DFT results

Q: What does r²SCAN+rVV10 give for monoclinic W3TeSe5 (Cm, #8) (elements: metals)?
A: The ΔE for the lowest-energy site swap of two unlike atoms is 8.04 eV.

Task: estimate the DFT (r2SCAN) result for orthorhombic MgSm2Ge2 (Cmmm, #65) (elements: metals).
Answer: ΔE for the lowest-energy site swap of two unlike atoms 2.20 eV

Task: estimate the r²SCAN+rVV10 result for ScInSe2 (R-3m).
Answer: ΔE for the lowest-energy site swap of two unlike atoms 2.33 eV

Q: What does hybrid DFT (HSE06) give for orthorhombic Cu2PbSiS4 (Ama2, #40) (elements: metals)?
A: The ΔE for the lowest-energy site swap of two unlike atoms is 0.77 eV.

Task: estimate the r²SCAN+rVV10 result for triclinic ZrTmKSe4 (P-1, #2).
Answer: ΔE for the lowest-energy site swap of two unlike atoms 0.09 eV

Q: What does DFT (r2SCAN) give for monoclinic ZrRb2Te3 (P2_1/c, #14) (elements: metals)?
A: The ΔE for the lowest-energy site swap of two unlike atoms is 1.72 eV.

Q: What does DFT (r2SCAN) give for Mg15Te4Se11 (P-3m1) (elements: metals) (remark: another defect is cheaper)?
A: The ΔE for the lowest-energy site swap of two unlike atoms is 6.85 eV.

Task: estimate the r²SCAN+rVV10 result for tetragonal HgRaTe2 (I4/mcm, #140) (elements: metals).
Answer: ΔE for the lowest-energy site swap of two unlike atoms 1.93 eV

Task: estimate the r²SCAN+rVV10 result for Sr2CdAs2 (Cmc21) (elements: metals).
Answer: ΔE for the lowest-energy site swap of two unlike atoms 2.36 eV

Task: estimate the DFT (r2SCAN) result for tetragonal CuNi3 (I4/mmm, #139).
Answer: ΔE for the lowest-energy site swap of two unlike atoms -0.02 eV

Q: What does DFT (r2SCAN) give for tetragonal Sn4Fe (P4/mmm, #123)?
A: The ΔE for the lowest-energy site swap of two unlike atoms is 2.60 eV.

Task: estimate the DFT (r2SCAN) result for orthorhombic Mg24Sr5Ge18 (Cmmm, #65) (elements: metals).
Answer: ΔE for the lowest-energy site swap of two unlike atoms 0.81 eV

Q: What does DFT (r2SCAN) give for half-Heusler PdHoSb (elements: metals) (remark: another defect is cheaper)?
A: The ΔE for the lowest-energy site swap of two unlike atoms is 6.83 eV.

Q: What does DFT (r2SCAN) give for orthorhombic strontium bismuth titanate (elements: metals)?
A: The ΔE for the lowest-energy site swap of two unlike atoms is 0.07 eV.

Task: estimate the r²SCAN+rVV10 result for monoclinic W3TeS5 (Pm, #6).
Answer: ΔE for the lowest-energy site swap of two unlike atoms 9.17 eV

Q: What does hybrid DFT (HSE06) give for orthorhombic WAcN3 (Pca2_1, #29) (elements: metals)?
A: The ΔE for the lowest-energy site swap of two unlike atoms is 7.67 eV.